First-principles data

When the reaction C3H7Cl2Si* + H2O → C3H8Cl2OSi + H* at a full inhibitor layer of trichloro(propyl)silane (bound by Si(nPr)Cl3 + H* → SiC3H7Cl2* + HCl; 2.6 per nm²) on NH<sub>2</sub>/NH-terminated amorphous Si<sub>3</sub>N<sub>4</sub> (4.3 NH<sub>2</sub>/nm², 4.3 NH/nm²) (1.16 nm² cell, gas at 10 Pa) is calculated with transition-state theory on r2SCAN+rVV10 (remark: this method missed its lab check on layers' densities and losses; a higher saddle may lie on the way; its edge-sharing tetrahedra may be unusually reactive; one patch of a glass that a learned potential made; the loss may only thin the layer; the slab has a lower form), the log10 of the net rate per site in s⁻¹ at 150 °C, ignoring competing reactions is -8.1, the log10 of the net rate per site in s⁻¹ at 250 °C, ignoring competing reactions is -6.5, the log10 of the net rate per site in s⁻¹ at 350 °C, ignoring competing reactions is -5.3 and the log10 of the net rate per site in s⁻¹ at 450 °C, ignoring competing reactions is -4.4.